formula; symmetry; functional; result
Pa2S5; C2/c; r²SCAN+SOC; "spin-orbit-induced spin splitting in the valence band 0.00 meV; spin-splitting parameter α of the valence band 0.00 eV Å; spin splitting ΔCB 0.00 meV; spin-splitting coefficient αCB 0.00 eV Å"
ordered Rb1.5K0.5SeO3; No. 164; r²SCAN+SOC; "spin-orbit-induced spin splitting in the valence band 0.00 meV; spin-splitting parameter α of the valence band 0.00 eV Å; spin splitting ΔCB 0.00 meV; spin-splitting coefficient αCB 0.00 eV Å"
Ca2BN2F; No. 62; r²SCAN+SOC; "spin-orbit-induced spin splitting in the valence band 0.00 meV; spin-splitting parameter α of the valence band 0.00 eV Å; spin splitting ΔCB 0.00 meV; spin-splitting coefficient αCB 0.00 eV Å"
potassium niobium selenide KNbSe2; No. 194; r²SCAN+SOC; "spin-orbit-induced spin splitting in the valence band 0.00 meV; spin-splitting parameter α of the valence band 0.00 eV Å; spin splitting ΔCB 0.00 meV; spin-splitting coefficient αCB 0.00 eV Å"
Ag3PSe4; No. 121; r²SCAN+SOC; "spin-orbit-induced spin splitting in the valence band 6 meV; spin splitting ΔCB 0.00 meV"
La2W3O12; C2/c; r²SCAN+SOC; "spin-orbit-induced spin splitting in the valence band 0.00 meV; spin-splitting parameter α of the valence band 0.00 eV Å; spin splitting ΔCB 0.00 meV; spin-splitting coefficient αCB 0.00 eV Å"
silver oxide Ag2O3; No. 43; r²SCAN+SOC; "spin-orbit-induced spin splitting in the valence band 2 meV; spin splitting ΔCB 27 meV"
C16H13ClO2; No. 4; r²SCAN+SOC; "spin-orbit-induced spin splitting in the valence band 0.00 meV; spin splitting ΔCB 0.00 meV"
FrH; Pm-3m; r²SCAN+SOC; "spin-orbit-induced spin splitting in the valence band 0.00 meV; spin-splitting parameter α of the valence band 0.00 eV Å; spin splitting ΔCB 0.00 meV; spin-splitting coefficient αCB 0.00 eV Å"
C10H9ClO3; No. 2; r²SCAN+SOC; "spin-orbit-induced spin splitting in the valence band 0.00 meV; spin-splitting parameter α of the valence band 0.00 eV Å; spin splitting ΔCB 0.00 meV; spin-splitting coefficient αCB 0.00 eV Å"
rubidium cerium silver sulfide RbCeAgS3; No. 63; r²SCAN+SOC; "spin-orbit-induced spin splitting in the valence band 0.00 meV; spin-splitting parameter α of the valence band 0.00 eV Å; spin splitting ΔCB 0.00 meV; spin-splitting coefficient αCB 0.00 eV Å"
CH2HgN5; No. 14; r²SCAN+SOC; "spin-orbit-induced spin splitting in the valence band 0.00 meV; spin-splitting parameter α of the valence band 0.00 eV Å; spin splitting ΔCB 0.00 meV; spin-splitting coefficient αCB 0.00 eV Å"
sodium gallium iodide NaGa2I3; No. 139; r²SCAN+SOC; "spin-orbit-induced spin splitting in the valence band 0.00 meV; spin-splitting parameter α of the valence band 0.00 eV Å; spin splitting ΔCB 0.00 meV; spin-splitting coefficient αCB 0.00 eV Å"
rubidium phosphide Rb3P11; No. 60; r²SCAN+SOC; "spin-orbit-induced spin splitting in the valence band 0.00 meV; spin-splitting parameter α of the valence band 0.00 eV Å; spin splitting ΔCB 0.00 meV; spin-splitting coefficient αCB 0.00 eV Å"
rubidium thallium sulfide RbTlS4; No. 1; r²SCAN+SOC; "spin-orbit-induced spin splitting in the valence band 58 meV; spin splitting ΔCB 230 meV"
aluminum technetium oxide AlTc3O12; No. 161; r²SCAN+SOC; "spin-orbit-induced spin splitting in the valence band 1 meV; spin splitting ΔCB 0.00 meV"
potassium strontium protactinium oxide K2SrPa2O7; No. 139; r²SCAN+SOC; "spin-orbit-induced spin splitting in the valence band 0.00 meV; spin-splitting parameter α of the valence band 0.00 eV Å; spin splitting ΔCB 0.00 meV; spin-splitting coefficient αCB 0.00 eV Å"
TlTaOBr4; No. 5; r²SCAN+SOC; "spin-orbit-induced spin splitting in the valence band 0.00 meV; spin splitting ΔCB 1 meV"
TaAsO4; C2/m; r²SCAN+SOC; "spin-orbit-induced spin splitting in the valence band 0.00 meV; spin-splitting parameter α of the valence band 0.00 eV Å; spin splitting ΔCB 0.00 meV; spin-splitting coefficient αCB 0.00 eV Å"
AgMoO2(AsO4); No. 19; r²SCAN+SOC; "spin-orbit-induced spin splitting in the valence band 23 meV; spin-splitting parameter α of the valence band 0.12 eV Å; spin splitting ΔCB 0.00 meV"
Na3Ba3Bi2As; P-62m; r²SCAN+SOC; "spin-orbit-induced spin splitting in the valence band 0.00 meV; spin splitting ΔCB 0.00 meV"
La2I5Cl; Pm; r²SCAN+SOC; "spin-orbit-induced spin splitting in the valence band 7 meV; spin-splitting parameter α of the valence band 0.13 eV Å; spin splitting ΔCB 4 meV; spin-splitting coefficient αCB 0.06 eV Å"
Ag2HgOCl2; No. 36; r²SCAN+SOC; "spin-orbit-induced spin splitting in the valence band 58 meV; spin-splitting parameter α of the valence band 0.34 eV Å; spin splitting ΔCB 0.00 meV"
potassium thallium actinium oxide K2TlAcO4; No. 10; r²SCAN+SOC; "spin-orbit-induced spin splitting in the valence band 0.00 meV; spin-splitting parameter α of the valence band 0.00 eV Å; spin splitting ΔCB 0.00 meV; spin-splitting coefficient αCB 0.00 eV Å"
C4H5NO3; No. 19; r²SCAN+SOC; "spin-orbit-induced spin splitting in the valence band 0.00 meV; spin splitting ΔCB 0.00 meV"
SrAg2TeSe; No. 156; r²SCAN+SOC; "spin-orbit-induced spin splitting in the valence band 0.00 meV; spin splitting ΔCB 0.00 meV"
calcium aluminum oxide Ca2Al2O5; No. 69; r²SCAN+SOC; "spin-orbit-induced spin splitting in the valence band 0.00 meV; spin-splitting parameter α of the valence band 0.00 eV Å; spin splitting ΔCB 0.00 meV; spin-splitting coefficient αCB 0.00 eV Å"
bassanite (Ca2(SO4)2·H2O); No. 5; r²SCAN+SOC; "spin-orbit-induced spin splitting in the valence band 2 meV; spin splitting ΔCB 0.00 meV"
sodium lanthanum silver selenide NaLa2AgSe4; No. 10; r²SCAN+SOC; "spin-orbit-induced spin splitting in the valence band 0.00 meV; spin-splitting parameter α of the valence band 0.00 eV Å; spin splitting ΔCB 0.00 meV; spin-splitting coefficient αCB 0.00 eV Å"
NaH3F4; No. 167; r²SCAN+SOC; "spin-orbit-induced spin splitting in the valence band 0.00 meV; spin-splitting parameter α of the valence band 0.00 eV Å; spin splitting ΔCB 0.00 meV; spin-splitting coefficient αCB 0.00 eV Å"
barium zinc beryllium fluoride BaZnBe2F8; No. 12; r²SCAN+SOC; "spin-orbit-induced spin splitting in the valence band 0.00 meV; spin-splitting parameter α of the valence band 0.00 eV Å; spin splitting ΔCB 0.00 meV; spin-splitting coefficient αCB 0.00 eV Å"
sodium lithium aluminum arsenide Na2LiAlAs2; No. 64; r²SCAN+SOC; "spin-orbit-induced spin splitting in the valence band 0.00 meV; spin-splitting parameter α of the valence band 0.00 eV Å; spin splitting ΔCB 0.00 meV; spin-splitting coefficient αCB 0.00 eV Å"